When the (001) surface of SrOsO3 (C2/m) (12.3 Å film) is calculated with r²SCAN, the electron affinity χ is 4.14 eV.
We ran HSE06 on a substitutional Pb impurity at the In site (next to 2 Ca, 8 In and 2 Rh) in CaIn4Rh (Pmma, No. 51) (on 1 of 16 sublattice sites) and found that its density of states within about 0.4 eV of the Fermi energy is 0.202 states/eV per atom.
We ran PBEsol on AgClI2Na2 (Immm, No. 71) and found that its density ρ is 4.397 g/cc, its mean nearest-neighbor separation is 2.836 Å, its average distance from Cl to its 6 nearest neighbors is 2.891 Å and its average distance from I to its 6 nearest neighbors is 3.115 Å.
We ran PBEsol on Co5Cu (Pm, No. 6) (remark: doubtful: it relaxed to a cell whose proportions differ from the given one's by over 8%) and found that its cell volume per atom is 10.5 Å³/atom.
When a substitutional Rh impurity at the Ti site in C54 Si2Ti (on 1 of 12 sublattice sites) is calculated with PET-MAD-S 1.6 (machine-learned potential), the substitution energy is 0.97 eV.
When Ba2Pt3Zn6 (P-62m, No. 189) is calculated with PBEsol (remark: without LO-TO splitting), the highest Γ-point phonon frequency is 210 cm-1.
We ran r²SCAN on the (10-10) surface of MnNiSe2 (P-3m1) (6.3 Å film) and found that its surface energy is 0.45 J m-2.
We ran r2SCAN-L on Sb substituting for Pd in Pd (Fm-3m) (1 in 27) and found that its density of states within about 0.4 eV of the Fermi energy is 1.518 states/eV per atom.
We ran rVV10 on a substitutional Si impurity at the Al site in AlHf2 (I4/mcm, No. 140) (doped with 25% silicon) and found that its density of states within about 0.4 eV of the Fermi energy is 0.981 states/eV per atom.
We ran r²SCAN on a substitutional As impurity at the S site (site 7 of 8) in SZn (P3m1, No. 156) (on 1 of 24 sublattice sites) and found that its unit cell dimension a is 3.806 Å, its length of lattice vector c is 25.08 Å, its average nearest-neighbor distance at the 4-coordinate dopant site is 2.392 Å and its atomic volume change ΔΩ/Ω_0 is 0.650 %.
When the (11-20) face of BiPSc2 (R3m, No. 160) (3.7 Å thick film) is calculated with HSE06 (remark: doubtful: it includes the strain energy of another functional's geometry), the surface energy is 0.81 J m-2.
We ran HSE06 on the (001) face of IrPTe (P21/c, No. 14) (12.1 Å thick film) and found that its calculated direct band gap is 0.759 eV.
We ran TM on a substitutional vanadium impurity at the Mo site (next to 3 S and 3 Se) in Mo2S3Se3W (P3m1, No. 156) (on 1 of 8 sublattice sites) (remark: doubtful: it includes the strain energy of another functional's geometry) and found that its substitution energy is 0.07 eV.
We ran HISS+SOC on NbSe4W (Pm, No. 6) and found that its density of states within about 0.4 eV of the Fermi energy is 0.303 states/eV per atom.
We ran HSE06 on a neutral Zn vacancy (next to 3 S and 1 Se) in Zn5S2SeTe2 (R3m) (40-atom cell) and found that its calculated width of the largest electronic gap close to E_F is 2.039 eV and its calculated occupied-unoccupied gap is 0.000 eV.
When the (101) face of FePt4Zn (P4/mmm, No. 123) (10.6 Å thick film) is calculated with PBEsol, the density of states within about 0.2 eV of the Fermi energy is 0.702 states/eV per atom, the spin polarization near the Fermi level is -20.42 % and the highest spin moment of any atom is 3.145 Bohr magnetons.
When the (010) surface of Ba2CaMoO6 (C2/m) (5.9 Å film) is calculated with PBEsol, the electron affinity χ is 2.22 eV.
We ran rVV10 on MoNbSe4 (Pmma, No. 51) and found that its E_f is -0.69 eV atom⁻¹.
We ran r²SCAN on a substitutional In impurity at the Au site in Au6Ba2MgSi (R-3m, No. 166) (on 1 of 18 sublattice sites) and found that its density of states within about 0.4 eV of the Fermi energy is 0.399 states/eV per atom.
We ran PBEsol on MoO4Zr (Cmmm, No. 65) and found that its K_0 is 226 GPa.
When the (10-10) face of AlHfNiPd (P-3m1, No. 164) (10.8 Å thick film) is calculated with r²SCAN, the density of states within about 0.2 eV of the Fermi energy is 0.562 states/eV per atom.
We ran rev-vdW-DF2 on Ni10S3SeSi2 (Amm2, No. 38) and found that its E_f is -0.47 eV atom⁻¹.
When a substitutional Cd impurity at the Ga site (site 3 of 4) in AlGa4PSb4 (R3m, No. 160) (on 1 of 12 sublattice sites) is calculated with PBEsol (remark: doubtful: it relaxed to a cell whose proportions differ from the given one's by over 8%), the substitution energy is 0.70 eV.
We ran HSE06 on a substitutional Ge impurity at the Ni site (site 1 of 2) in La4Ni3O8 (I4/mmm, No. 139) (on 1 of 6 sublattice sites) and found that its density of states within about 0.4 eV of the Fermi energy is 0.067 states/eV per atom, its spin polarization near the Fermi level is 53.97 %, its net μ_spin per cell is 3.998 Bohr magnetons and its highest spin moment of any atom is 1.132 Bohr magnetons.
When the (100) face of BiSbSrZn (I4/mmm, No. 139) (6.7 Å thick film) is calculated with r²SCAN (remark: doubtful: the cell's symmetry or starting geometry may have kept it from a lower structure), the surface energy is 0.63 J m-2.
When Ga2N7Sc5 (C2/m, No. 12) is calculated with r2SCAN+SOC, the hole eff. mass (directional harmonic avg.) is 0.442 m_e.
We ran PBEsol on I substituting for S (2-fold site) in InAlS2 (C2/m) (1 in 16) and found that its density of states within about 0.4 eV of the Fermi energy is 0.056 states/eV per atom.
When Cr3Ru4V (Im-3m, No. 229) is calculated with PBEsol, the E_f is 0.11 eV atom⁻¹.
We ran SOGGA on Ag2Fe2O5S2Sr3 (I4/mmm, No. 139) (remark: not the ground state) and found that its density of states within about 0.4 eV of the Fermi energy is 0.303 states/eV per atom, its spin polarization near the Fermi level is -23.77 % and its highest spin moment of any atom is 3.298 Bohr magnetons.
We ran SevenNet-l3i5 (machine-learned potential) on IrSnY (Pnma, No. 62) and found that its E_f is -0.83 eV atom⁻¹.
We ran PBEsol on the (110) face of H6K2Mn (Fm-3m, No. 225) (11.4 Å thick film) and found that its electron affinity χ is 3.66 eV.
When the neutral Ge vacancy in natisite-type GeNa2O5Ti (relative to the pure elements, supercell of 36 atoms) is calculated with r2SCAN+rVV10, the energy of formation is 11.71 eV.